DFT results

DD-PBE0 on HSE06 geometries predicts that the complex formed by an iron-on-gallium substitution and a beryllium-on-gallium substitution in gallium nitride (charge 0, spin 3, about C1 symmetry, nucleus: Ga with 4 N at 1.93 to 1.95 Å, 5.52 Å from the atom with the most spin) (remark: a state with opposed spins is lower; not HSE06's ground state; the isotropic part lacks core polarization) has a ⁶⁹Ga isotropic hyperfine coupling of -15.5 MHz and a b(⁶⁹Ga) (axial hf term, A∥ = a + 2b) of 0.18 MHz.